We ran r2SCAN+D4 on rhombohedral ZnSb2Te4 (R-3m, #166) and found that its barrier height for layer gliding is 2.05 meV/Å^2. We ran r²SCAN on kesterite ZnAg2SiSe4 and found that its crystallographic density D_x is 5.38 g cm⁻³, its energy above the convex hull of competing phases is 6 meV per atom and its cohesive energy of the solid is 3.22 eV/atom. We ran r2SCAN+rVV10 on monoclinic Sn2MnBr6 (C2/m, #12) and found that its calculated bandgap is 2.64 eV. When InGaTe3 (Cc) is calculated with r2SCAN+rVV10, the formation energy per atom is -0.40 eV/atom. We ran r²SCAN on the rhombohedral Al2Ni7Mg2Pr (01-15) surface (R-3m, #166) (without spin polarization) and found that its WF is 3.62 eV. We ran r²SCAN on monoclinic ZnCu2GeTe2S2 (C2, #5) and found that its formation energy of the most stable exchange antisite pair is 0.15 eV. We ran r²SCAN on rocksaline WMgN2 and found that its crystallographic density D_x is 10.13 g cm⁻³, its energy above the convex hull of competing phases is -198 meV per atom and its cohesive energy of the solid is 5.89 eV/atom. When triclinic PdBi3Ge6O18 (P1, #1) is calculated with r²SCAN (remark: the magnetic order is undecided), the maximum local moment m_max is 0.48 μB, the magnetization is 0.03 T and the energy gain of the FM state over the most stable alternative spin configuration is 0.0 meV per magnetic atom. We ran r2SCAN+rVV10 on orthorhombic CuLiSe2 (Pnnm, #58) and found that its formation energy per atom is -0.60 eV/atom. We ran r²SCAN on trigonal Nb7S8 (P3m1, #156) and found that its formation energy per atom is -1.17 eV/atom. When BaGa2SiS6 (P1) is calculated with HSE06, the calculated bandgap is 3.84 eV. In the lab, BaGa2SiS6 (trigonal, R3) shows a band gap of 3.75 eV. We ran r²SCAN on orthorhombic Pt3Fe2 (Fdd2, #43) and found that its cell volume per atom is 14.5 A^3/atom. We ran r²SCAN on KRhCd3 (Imma) and found that its net magnetization is 0.00 μ_B/atom. When the point defect Te_i in trigonal InGeSe3 (P-31m, #162) is calculated with the study of a defect in DD-RSH-CAM (with r2SCAN+rVV10's lattice and size correction), the donor level below the CBM (DD-RSH-CAM) is 0.56 eV and the deepest defect level from the nearest band edge (DD-RSH-CAM) is 0.61 eV. We ran r2SCAN, harmonic on BaGa2As2O7 (R32) and found that its r2SCAN wavenumber of the lowest Γ-point optical phonon (negative when imaginary) is 44 cm-1, its highest optical phonon frequency at the Gamma point calculated with r2SCAN without LO/TO splitting is 962 cm-1, its ω_min at cell-doubling q-points (r2SCAN, negative if imaginary) is 17 cm-1, its largest imaginary phonon frequency (r2SCAN, given as negative, 0 if none) is 0 cm-1, its phonon cutoff frequency from r2SCAN is 989 cm-1 and its mean vibrational frequency from the r²SCAN functional is 342 cm-1. When monoclinic Al2Mo3Si4 (C2, #5) is calculated with r²SCAN, the cell volume per atom is 13.9 A^3/atom. We ran r²SCAN on the cubic GaMg6LiO8 (210) surface (Fm-3m, #225) and found that its surface energy σ is 1.72 J m-2. When the tetragonal NbSe4 (210) surface (P4/mcc, #124) is calculated with r²SCAN, the surface energy σ is 0.11 J m-2. We ran r²SCAN on monoclinic Cr5ZrP3 (P2_1/m, #11) (remark: the magnetic order is undecided) and found that its maximum local moment m_max is 2.84 μB, its magnetization is 0.00 T and its Fermi-level spin polarization magnitude is 0.00 %. When the monoclinic MoHfSb4 (20-3) surface (Cm, #8) is calculated with r2SCAN+rVV10, the surface energy σ is 1.16 J m-2. We ran r²SCAN on B20 FeSi and found that its average vacancy-set energy is 1.40 eV. When tetragonal ScGeO (P4/nmm, #129) is calculated with r²SCAN, the bulk modulus B is 93 GPa. When orthorhombic Ca2BiO6As (Cmc2_1, #36) is calculated with r²SCAN, the optical dielectric constant calculated with r2SCAN is 3.55. We ran r²SCAN on FeGa (P4/mmm) and found that its formation energy per atom is -0.10 eV/atom. We ran r²SCAN on trigonal Fe8MnTa3 (P3m1, #156) and found that its bulk modulus B is 180 GPa. When tetragonal InHg2CuSe4 (I-42m, #121) is calculated with HSE06, the calculated direct band gap is 0.29 eV, the calculated E_g^SOC is 0.19 eV, the crystallographic density D_x is 6.86 g cm⁻³ and the energy above the convex hull of competing phases is 4 meV per atom. We ran r²SCAN on monoclinic CuRhZr2 (P2_1/m, #11) and found that its shear modulus G is 40 GPa and its Young's modulus of elasticity is 109 GPa. When monoclinic Li2C2O4 (P2_1/c, #14) is calculated with r²SCAN, the crystallographic density D_x is 2.27 g cm⁻³, the energy above the convex hull of competing phases is 63 meV per atom and the cohesive energy of the solid is 5.41 eV/atom. We ran r²SCAN on tetragonal Nb4SiB (P4/mcc, #124) and found that its crystallographic density D_x is 7.58 g cm⁻³, its energy above the convex hull of competing phases is 42 meV per atom, its cohesive energy of the solid is 6.70 eV/atom and its density of states at the Fermi level is 0.44 per eV per atom. We ran HSE06+D3 on ytterbium gallium garnet (Ga5Yb3O12) and found that its cell volume per atom is 11.1 A^3/atom. We ran r²SCAN on antiperovskite PbYb3O and found that its shear modulus G is 49 GPa and its Young's modulus of elasticity is 118 GPa. When the (111) surface of LaNiAg (Cmcm) (no spin) is calculated with r²SCAN, the WF is 3.03 eV.